DFT results

(C2H10N2)Br2 (C2/m); r²SCAN+rVV10; VB1–VB2 splitting 0.00 eV
Bi2 Hf2 Ni4 Sb2 Zr1 (I4̄2m); DFT-r2SCAN; VB1–VB2 splitting 0.33 eV
Cu3 La3 Sb4 (I4̄3d); DFT-r2SCAN; VB1–VB2 splitting 0.00 eV
Cl2 Na5 S4 Sb1 (Amm2); r²SCAN+rVV10; VB1–VB2 splitting 0.22 eV